Compound; Symmetry; Method; Onset of direct absorption at 1 per μm [eV]; Theoretical onset above band gap [eV]; Onset of direct absorption at 10 per μm [eV]; Direct absorption at 589 nm [per μm]; Efficiency of an ideal solar cell 0.5 μm thick by direct absorption [%]
KUO3Br; Cmcm; r²SCAN shifted to the HSE06 gap; 3.75; 0.11; 4.03; 0.00; 0.4